| crystal | symmetry | system | theory | remark | result |
|---|---|---|---|---|---|
| Cd1 Se2 Te3 Zn4 | R3m | ε = +2% along [1-100], all other strain components zero | r2SCAN | without LO-TO splitting | highest-frequency Γ mode without LO–TO splitting 220 cm⁻¹ |
| As1 Au1 Cs2 | Cmcm | 4 GPa | rSCAN | - | V/N 31.7 Å³/atom |
| Cu2 Ti1 Y1 | P4/mmm | - | HSE06 | doubtful | minimum optical phonon frequency ω_min at the Γ point (imaginary modes negative) 121.1 cm⁻¹ |
| MgCd5Se2Te4 | P3m1 | - | r2SCAN | - | conduction-band effective mass 0.12 m0 |
| Au6 Hg2 Pt3 Zn1 | Cmm2 | +1% equibiaxial strain in (100) | HSE06 | - | computed band gap 0.00 eV |
| Ag3 Y2 | I4/mmm | - | PBEsol | without LO-TO splitting | highest-frequency Γ mode without LO–TO splitting 162 cm⁻¹ |
| Ir2 Si2 Sr1 | I4/mmm | - | PBEsol | - | elastic modulus C33 155.9 GPa; elastic modulus C44 92.99 GPa; intraband plasma frequency ω_p (isotropic average) 4.164 eV; ħω_p,ab 3.695 eV; c-axis Drude plasma frequency 4.970 eV; ρ_0λ averaged over transport directions 19.51 10⁻¹⁶ Ω m² |
| Bi1 Na2 Te4 Y1 | P2/m | - | PBEsol | - | V/N 31.4 Å³/atom |
| As2 Cl2 O6 Ti1 | P-3 | - | rVV10 | without LO-TO splitting | highest-frequency Γ mode without LO–TO splitting 870 cm⁻¹ |
| Ge1 Y1 | P2₁/m | - | PBEsol | - | V/N 22.0 Å³/atom |
| Ag1 Ga1 O4 Zn2 | I-42m | - | SevenNet-0 (machine-learned potential) | without LO-TO splitting | highest-frequency Γ mode without LO–TO splitting 601 cm⁻¹ |
| Al3 Nb2 Pt1 | Cmmm | biaxially strained by +2% in the (001) plane, cell otherwise fixed | r2SCAN | - | DOS within ~0.2 eV of E_F 0.380 states/eV per atom; E_strained − E_unstrained 14.53 meV/atom; avg. in-plane stress (+ = tension) 6.857 GPa |
| As2 Ba2 Cu1 Ni1 | P-6m2 | - | r2SCAN | - | V/N 24.5 Å³/atom |
| Hg1 Mg1 O3 Zn1 | P2/m | - | r2SCAN+D3(BJ)-ATM | - | conduction-band effective mass 0.35 m0 |
| Ag1 Se2 Y1 | P3m1 | at the lattice parameters of YAgS₂ | HSE06 | - | computed band gap 2.17 eV |
| Sc3NbO | Pm-3m | - | optB88-vdW | - | DOS within ~0.4 eV of E_F 1.075 states/eV per atom |